Calculated properties

## α-quartz SiO2(0001), geminal silanol coverage 9.7 nm⁻², reaction O-H* + AlMe3 → O-AlMe2* + CH4 (first ligand exchange), 1.44 nm² supercell
transition-state theory on rev-vdW-DF2//r²SCAN+rVV10 results
remark: r2SCAN+rVV10 missed its lab check on barriers
log10 k (s⁻¹) for barrier crossing from the adsorbed state, 300 °C: 8.7
log10 k (s⁻¹) for barrier crossing from the adsorbed state, 400 °C: 9.2